Simulation summary

- rhombohedral As2Te2Se (space group R-3m, no. 166): HSE06 hybrid DFT theoretical energy band gap 0.75 eV [measured: As2Te2Se (amorphous): optical gap 1.2 eV (absorption gap extrapolated to 0 K)]